Formula; System; Method; Transition-state energy relative to the gas-phase reactant [eV]
reaction Rh(acac)3* → Rh(CH3C(O)CHC(CH2)O)(acac)2* + H* on Rh(111) precovered with 15.9 Zn per nm²; 1.57 nm² cell, acac: acetylacetonate; RPBE//rev-vdW-DF2; 3.55